First-principles data

## orthorhombic Li7Cu [Fmmm]
HSE06 results
computed band gap: 0.00 eV

## orthorhombic CrSI [Pmmn]
HSE06 results
computed band gap: 1.26 eV

## orthorhombic HfZr5GaSb2 [Amm2], -3% biaxial strain in (001), no Poisson relaxation
HISS+SOC results
computed band gap: 0.00 eV

## orthorhombic MnNiSeS [Pmm2], under uniaxial strain of +2% in the [010] direction, other dimensions fixed
HSE06 results
computed band gap: 0.00 eV

## In3Al2P2Sb3 [R3m]
B3PW91 results
computed band gap: 0.65 eV

## ScInSe3 [P21/m]
LDA results
computed band gap: 0.92 eV

## triclinic C14H16Cl2N2O6 [P-1], pressurized to 4 GPa
r²SCAN+D3(BJ) results
computed band gap: 1.53 eV

## K2ScInO4 [P-6m2]
HSE06 results
computed band gap: 4.01 eV

## cubic Ag3TlZrS4 [P-43m]
rMGGAC results
computed band gap: 2.45 eV

## monoclinic ZrGa2F8 [C2/m], at the lattice parameters of TiGa2F8
GW (G₀W₀@r²SCAN) results
computed band gap: 7.28 eV

## CoAu2AgIn2 [R3m]
HSE06 results
computed band gap: 0.00 eV

## ZnTiF6 [Fm-3m], at 8 GPa
LC-ωPBE results
computed band gap: 12.16 eV

## Cs2NiIClBr2 [Pm], on the lattice of Cs2PtIClBr2
HSE06 results
computed band gap: 2.76 eV

## rhombohedral Pd3Tl2SeS [R3m]
HSE06 results
computed band gap: 0.00 eV

## SrFeRuO6 [P-31m]
r2SCAN results
remark: doubtful: the run may have ended in a false, metastable or unconverged electronic or spin state
computed band gap: 0.00 eV

## trigonal Ti2SnS6 [P-3m1]
HLE16 results
computed band gap: 0.48 eV

## trigonal BAl2N2As [P3m1]
HSE06 results
computed band gap: 1.37 eV

## trigonal CsPbInCl6 [P312], (0001)-plane biaxial strain: -0.75%
HSE06 results
computed band gap: 4.59 eV

## Ta7Pd6 [R-3m], on the lattice of Ta7Ni6
HSE12s results
computed band gap: 0.00 eV

## tetragonal Pt6AgAu [P4/mmm], (001)-plane biaxial strain: -3%
r²SCAN-L results
computed band gap: 0.00 eV

## triclinic Cu2ZnBr2I2 [P1]
LDA results
computed band gap: 1.29 eV

## trigonal NbSnPtS6 [P3m1], +3.38% shear deformation between [1-100] and [11-20]
MS-PBEl results
computed band gap: 0.00 eV

## rhombohedral Al7NP3As3 [R3m]
HSE06 results
computed band gap: 0.87 eV

## hexagonal LaGe4C4 [P-6m2]
HSE06 results
computed band gap: 0.00 eV

## monoclinic GeH4 [C2/c]
HSE06 results
computed band gap: 2.01 eV

## Co2MnAl4 [I4mm]
HSE06 results
remark: not the ground state; doubtful
computed band gap: 0.00 eV

## trigonal MgZn3Se2Te2 [P3m1]
B3LYP results
computed band gap: 1.96 eV

## rhombohedral VPt2S6 [R-3], moments aligned ferromagnetically
HISS results
remark: doubtful: the run may have ended in a false, metastable or unconverged electronic or spin state
computed band gap: 0.00 eV

## rock-salt YN [Fm-3m], -1.5% biaxial strain in the (111) plane, other dimensions held
evGW0@r²SCAN results
computed band gap: 0.79 eV
lab value: unstrained YN (Fm-3m): band gap 1.5 eV

## rhombohedral Ca2AuO2Cl [R-3m], (0001)-plane biaxial strain: +1%
RS-DDH results
remark: doubtful: the k-points may have missed a band edge, or a crossing of bands
computed band gap: 4.86 eV

## MgHg2Zn2Te5 [Imm2]
r²SCANh results
computed band gap: 1.19 eV

## MgY2O4 [Cmce]
HSE06 results
computed band gap: 5.73 eV